ordered In0.2Ga0.8P [I-4m2] by HSE06 → computed minimum direct band gap 2.230 eV
ordered In0.5Ga0.5P(11-20) slab [R-3m], 4.0 Å film by HISS+SOC → computed bandgap 1.39 eV; vs measured: In0.5Ga0.5P (phase not stated): band gap 1.83 eV (p-type layer in tandem cell)
ordered GaP0.2Sb0.8(100) slab [Imm2], 8.5 Å film by PBEsol → E_vac − E_CBM 4.01 eV
CuBSSe [I2_12_12_1], Ga_B center, 1 in 10 by LDA → computed width of the largest electronic gap close to EF 1.560 eV, computed energy separation between the highest filled and lowest empty states 1.560 eV
strontium nickel germanide (SrNi2Ge2) [I4/mmm], (101) slab, 3.8 Å film by HSE06 (remark: doubtful) → density of states N(E) averaged over approximately EF ± 0.2 eV 0.272 states/eV per atom
Zn2Cd8S2Te5Se3 [C2] by r2SCAN → computed bandgap 1.04 eV
In7As6Sb [P1], V_In⁰ center (site 1 of 7), 28-atom cell by r2SCAN → average displacement of first-nearest-neighbor atoms away from the defect site -0.396 Å, greatest distance moved by any host atom 0.783 Å
molybdenum ruthenium iridium oxide (MoRuIrO6) [P3m1], H_i⁰ center, 36-atom cell, from the pure elements by MS-PBEl (remark: doubtful: it includes the strain energy of another functional's geometry) → formation enthalpy 1.37 eV
D0a Cu3Ti(100) slab, 4.3 Å film by HSE06 (remark: doubtful: it includes the strain energy of another functional's geometry) → surface energy 1.56 J/m2
Sn2Pb2S2TeSe [C2/m] by LDA (remark: doubtful: the cells may differ in a second way, such as a distortion that only some of them made, so their differences needn't come from the stated change) → computed bandgap 0.00 eV
palladium nickel germanide (PdNiGe2) [P2_1/m], (010) slab, 3.5 Å film by HISS → density of states N(E) averaged over approximately EF ± 0.2 eV 0.300 states/eV per atom
indium gallium aluminum antimonide (In4GaAl3Sb8) [R3m], Cd_In center (site 1 of 2), 1 in 8 by HSE06 (remark: doubtful: it includes the strain energy of another functional's geometry) → substitutional energy 0.71 eV
lithium copper chloride (Li3CuCl4) [R3m], V_Cl⁰ center (site 3 of 4), 32-atom cell, from the pure elements by WC (remark: doubtful: it includes the strain energy of another functional's geometry) → formation enthalpy 5.01 eV
scandium zinc sulfide (Sc4ZnS2) [Cmcm] by HSE06 → density of states N(E) averaged over approximately EF ± 0.4 eV 0.483 states/eV per atom
strontium zinc antimonide (SrZnSb2) [I4/mmm], (100) slab, 8.7 Å film by r2SCAN → E_vac − EF 3.77 eV
intermetallic MoMn2Al(110) slab [P4/mmm], 8.3 Å film by PBEsol → average nearest-neighbor distance ⟨dNN⟩ 2.474 Å, separation of the film's two opposite outermost atomic planes 6.696 Å, shortest interatomic contact 2.424 Å